DFT results

N-vacancy–2F complex near the interface of a SiO2 overlayer on the polar Al0.25Ga0.75N faces, depth 1.3 Å in Al0.25Ga0.75N from interface 1 between metal-polar (0001) Al0.25Ga0.75N and SiO2
functional: hybrid DFT (HSE06)
remark: one site in one model; its depth differs with its charge; this method missed its lab check
isotropic 69Ga hyperfine parameter at the most spin-polarized atom in charge state -2: 4348.3 MHz

Sn on Ga's site with added H near the interface of amorphous SiO2 on β-Ga2O3(-201), 2.6 Å inside β-phase Ga2O3 from interface #1
functional: hybrid DFT (HSE06)
remark: one site in one model; its depth differs with its charge; this method missed its lab check
isotropic 69Ga hyperfine parameter at the most spin-polarized atom in charge state +1: 5936.7 MHz

N vacancy near the interface of Al0.5Ga0.5N strained in-plane to the GaN(0001) lattice, 3.6 Å deep in GaN from interface 2, the N-polar (000-1) face of GaN in contact with Al0.5Ga0.5N, 4-fold Ga coordinated
functional: hybrid DFT (HSE06)
remark: one site in one model; this method missed its lab check
isotropic 69Ga hyperfine parameter at the most spin-polarized atom in charge state 0: 884.9 MHz

O on N's site with added H near the interface of Si3N4 on the polar faces of Al0.25Ga0.75N, depth 4.1 Å in Al0.25Ga0.75N from interface 1 between metal-polar (0001) Al0.25Ga0.75N and Si3N4
functional: hybrid DFT (HSE06)
remark: one site in one model; this method missed its lab check
isotropic 69Ga hyperfine parameter at the most spin-polarized atom in charge state +1: 1099.4 MHz

a Ga vacancy near the interface of Al2O3 on As-terminated In0.5Ga0.5As(001), 8.4 Å into the In0.5Ga0.5As from interface 2, the lower As-terminated (001) face of In0.5Ga0.5As against Al2O3, at a site bonded to 4 As
functional: hybrid DFT (HSE06)
remark: one site in one model; the defect moves or rebonds away from this site; this method missed its lab check
isotropic 69Ga hyperfine parameter at the most spin-polarized atom in charge state 0: 1821.4 MHz

N vacancy with added OH near the interface of Si3N4 on the polar faces of GaN, 1.4 Å inside GaN from interface 1, Si3N4/GaN on the (0001) Ga face
functional: hybrid DFT (HSE06)
remark: one site in one model; the passivant doesn't stay bonded at the defect; this method missed its lab check
isotropic 69Ga hyperfine parameter at the most spin-polarized atom in charge state +1: 1606.4 MHz

As vacancy near the interface of In0.5Ga0.5P strained in-plane to the GaAs(001) lattice, 7.7 Å from the interface 1 plane, in GaAs, coordinated to 4 Ga
functional: hybrid DFT (HSE06)
remark: one site in one model; this method missed its lab check
isotropic 69Ga hyperfine parameter at the most spin-polarized atom in charge state +2: 217.0 MHz

N vacancy near the SiO2/polar-GaN interfaces, 5.9 Å deep in GaN from interface 2, the N-polar (000-1) face of GaN in contact with SiO2, 4-fold Ga coordinated
functional: hybrid DFT (HSE06)
remark: one site in one model; this method missed its lab check
isotropic 69Ga hyperfine parameter at the most spin-polarized atom in charge state +2: 108.6 MHz

an O vacancy with added 2 H near the interface of Al2O3 on Ga-terminated GaAs(001), 0.1 Å into the amorphous Al2O3 from interface 1, the upper cation-terminated (001) face of GaAs against Al2O3
functional: hybrid DFT (HSE06)
remark: one site in one model; the passivant doesn't stay bonded at the defect; this method missed its lab check
isotropic 69Ga hyperfine parameter at the most spin-polarized atom in charge state +3: 2938.5 MHz